First-principles data

The point defect K(La) in hexagonal La2O3 was studied in HSE06 (remark: this charge state isn't settled), where its distance from the K atom to its nearest neighbour, O (charge -2) equals 2.56 Å and its displacement of the K atom from the lattice site (charge -2) equals 0.07 Å.